* Sr2MnTiO6 (space group P4/mmm): r2SCAN+U Mn 3d PDOS per atom integrated over occupied states 4.8, occupied Mn 3d band center relative to the valence band maximum -4.18 eV, Ti 3d PDOS per atom integrated over occupied states 2.0, occupied Ti 3d band center relative to the valence band maximum -3.50 eV, O 2p PDOS per atom integrated over occupied states 5.1, occupied O 2p band center relative to the valence band maximum -2.39 eV
* NdCo2As2 (space group I4/mmm, tetragonal): DFT-r2SCAN As 4p PDOS per atom integrated over occupied states 3.7, occupied As 4p band centre relative to EF -4.65 eV
* BaPtIn5 (space group P4/mmm): DFT-r2SCAN Ba 5p PDOS per atom integrated over occupied states 5.9, occupied Ba 5p band centre relative to EF -13.35 eV, Pt 5d PDOS per atom integrated over occupied states 9.0, occupied Pt 5d band centre relative to EF -3.48 eV, In 5s PDOS per atom integrated over occupied states 1.3, occupied In 5s band centre relative to EF -5.16 eV
* La4Sb3N2 (space group C2/m): r2SCAN+rVV10 Sb 5p PDOS per atom integrated over occupied states 3.6, occupied Sb 5p band centre relative to EF -1.53 eV, N 2p PDOS per atom integrated over occupied states 3.8, occupied N 2p band centre relative to EF -1.81 eV